Compound, Space group, Case, Method, Remark, Result
SrRh₂As₂, #14, "(100)-oriented surface, t_film = 8.4 Å", PET-OMAD-S (machine-learned potential), -, surface energy 0.8 J/m²
LaTiAlGe₂, #119, "vanadium atom occupying a titanium lattice site, 1 out of 5", r2SCAN+D3(BJ)-ATM, doubtful: it includes the strain energy of another functional's geometry, substitution energy 0.6 eV
CuMoO₄-III, #2, "(010)-oriented surface, t_film = 4.8 Å", optB88-vdW, not the ground state; doubtful: it includes the strain energy of another functional's geometry, surface energy 0.6 J/m²
InB₄P₅, #44, "aluminum atom occupying an indium lattice site (AlIn), 1 out of 5", PET-OMAD-S (machine-learned potential), -, substitution energy -1.3 eV